DFT results

Crystal & Space group & Method & Result \\
\hline
BiCuF$_{6}$ & Fm$\bar{3}$m, #225 & r2SCAN+U & shortest Cu–F distance 1.90 Å; shortest Bi–F distance 2.21 Å \\
Cs$_{2}$Ag$_{2}$GeS$_{4}$ & Fddd, #70 & r2SCAN+rVV10 & shortest Ge–S distance 2.24 Å; shortest Ag–S distance 2.37 Å; shortest Cs–S distance 3.49 Å \\